Calculated properties

When Ba2SnPbRh2Ge4 (Amm2) is calculated with rev-vdW-DF2 (remark: doubtful: it includes the strain energy of another functional's geometry), the heat of formation is -0.54 eV/atom.